ZrSnTi2Te8 (C2/m) was studied in r2SCAN+D3(BJ) (remark: doubtful: the cell and its end members may not have kept one structure), where its energy of mixing from ZrTiTe4 and SnTiTe4 in the P2/m structure equals 20.49 meV/atom.